DFT results

La$_2$Pd$_2$ZnSn in No. 7, (100) in-plane biaxial strain of -1.2%
functional: PET-OMAD-S (machine-learned potential)
V/N: 22.8 Å³ per atom

InLi$_{3}$N$_{2}$ in I4$_{1}$/amd
functional: PET-OMat-S+D3(BJ) (machine-learned potential)
V/N: 11.1 Å³ per atom

tetragonal Ru$_{2}$Sr$_{3}$O$_{7}$, -4.5% uniaxial strain along [110], other dimensions held
functional: GGA-PBEsol
remark: doubtful
largest local magnetic moment (spin contribution): 0.515 Bohr magnetons
energy relative to the unstrained structure: 15.64 meV/atom

Re$_{2}$SeTe$_{3}$ in P3m1, at 6 GPa
functional: PBE+D3(BJ)
DOS near E$_{F}$ (about ±0.2 eV): 0.682 states/eV per atom

Hf$_{2}$SrBaO$_{6}$ in Pmm2
functional: GGA-PBE
unit-cell edge length a: 4.178 Å
lattice parameter b: 8.356 Å
unit cell dimension c: 4.178 Å
mass density: 7.717 g/cm^3
average nearest-neighbor distance: 2.248 Å

NbYBa$_{2}$O$_{6}$ in Fm-3m, -1% biaxial strain in the (111) plane
functional: GGA-PBEsol
remark: doubtful: the result may have an error that comes from the set-up or the analysis
hole eff. mass (directional harmonic avg.): 1.418 mₑ

NiPd$_{2}$RuGe$_{2}$ in P-4m2
functional: GGA-PBEsol
DOS near E$_{F}$ (about ±0.2 eV): 0.762 states/eV per atom

Nb$_{2}$AsP in Imm2, -0.75% biaxial strain in the (001) plane
functional: PET-OMAD-S (machine-learned potential)
V/N: 16.3 Å³ per atom

Cd$_{2}$K$_{5}$As$_{3}$ in I4/mmm
functional: PET-OMat-S (machine-learned potential)
remark: without LO-TO splitting
highest optical phonon frequency at Γ: 155 cm⁻¹

Ge$_{3}$As$_{4}$ in P31c
functional: PBEsol0
computed minimum direct energy gap: 0.690 eV

Zn$_{5}$Mg$_{3}$O$_{8}$ in P3m1, +3% shear strain between [11-20] and [0001]
functional: GGA-PBEsol
average nearest-neighbor distance: 1.969 Å
smallest first-neighbour distance of oxygen: 1.960 Å
maximum distance from O to its first-shell neighbors: 1.990 Å

AlGa3O6 in Cm
functional: GGA-PBE
V/N: 10.8 Å³ per atom